DFT results

HSE06+SOC predicts that holes in MgAl2GeN4 [I-42m] has a thermoelectric power (TEP) at room temperature with doping of 1e+18 per cubic centimetre of 733 μV/K, a thermoelectric power (TEP) at room temperature with doping of 1e+19 per cubic centimetre of 535 μV/K, a thermoelectric power (TEP) at room temperature with doping of 1e+20 per cubic centimetre of 340 μV/K and a thermoelectric power (TEP) at room temperature with doping of 1e+21 per cubic centimetre of 166 μV/K.
HSE06+SOC predicts that p-type conduction in ZrIn3Y3Se8 [R-3m, no. 166] has a thermoelectric power (TEP) at room temperature with doping of 1e+18 per cubic centimetre of 317 μV/K, a thermoelectric power (TEP) at room temperature with doping of 1e+19 per cubic centimetre of 139 μV/K and a thermoelectric power (TEP) at room temperature with doping of 1e+20 per cubic centimetre of 38 μV/K.